Simulation summary

[HSE] orthorhombic CuV₁₂Ge₃ in Pmmm, neutral vacancy on the vanadium sublattice (site 1 of 5), 32-atom cell, from the pure elements (remark: doubtful: it includes the strain energy of another functional's geometry): defect formation energy = 1.97 eV
[PET-MAD-S 1.6 (machine-learned potential)] Sc4PdGa3 in Pmm2, neutral C interstitial, 32-atom cell, from the pure elements: defect formation energy = -0.14 eV
[r²SCAN] SrRh6SbAs3 in P-6m2, neutral Rh vacancy (11-fold site), 33-atom cell, from the pure elements: defect formation energy = 0.92 eV
[SevenNet-l3i5 (machine-learned potential)] trigonal ordered Cd₀.₅Zn₀.₅S in P3m1, neutral vacancy on the Zn sublattice (site 1 of 3), 36-atom cell, from the pure elements: defect formation energy = 3.62 eV